Computed values

| Compound | Space group | System | Theory | Remark | Ionisation energy [eV] |
|---|---|---|---|---|---|
| (100) Ba5As4 surface | Cmce, #64 | terminated by As over 2 Ba, from the bulk band edges | hybrid DFT (HSE06) | - | 4.3 |
| SrGeO3 | P21/c | (100) surface, ending in O over Sr, from the bulk band edges | hybrid DFT (HSE06) | - | 6.0 |
| (001) VS3 surface | P21/m, #11 | terminated by 2 S over V, from the bulk band edges | r2SCAN+rVV10 | - | 5.2 |
| (001) LiTaO3 surface | Pnma, #62 | terminated by O (out of 3 O) over a half-occupied layer of Li, Ta, 3 O, 2 O (out of 3 O) and Ta, from the bulk band edges | hybrid DFT (HSE06) | - | 9.7 |
| (010) La(H2PO2)3 surface | P-1, #2 | terminated by HO over H, from the bulk band edges | hybrid DFT (HSE06) | - | 7.3 |
| (10-11) Nb2Ru3Ge2 surface | R3m, #160 | terminated by Ge over Ru, Nb, Ru, Ge and Ru, from the bulk band edges | hybrid DFT (HSE06) | - | 4.6 |
| (001) TbBi2O4Br surface | P4/mmm, #123 | terminated by a half-occupied layer of Br over Bi, from the bulk band edges | DFT (r2SCAN) | 4f levels left out | 7.0 |
| (010) C4H6Mn2O6 surface | P21/c, #14 | terminated by O (out of H2O) over 2 H (out of H2O), O, C, Mn, C, HO, HO, C, Mn, C, O, H2O, H2O and O, from the bulk band edges | r2SCAN+U+rVV10 | - | 4.9 |